DFT results

Task: estimate the DFT-PBEsol result for Cr6C5 [C2/m, #12].
Answer: mean distance between the chromium site and the 5 closest atoms 1.988 Å

Task: estimate the DFT (r2SCAN) result for Ti3Cr2O8 [C2/m, #12].
Answer: mean distance between the chromium site and the 5 closest atoms 2.004 Å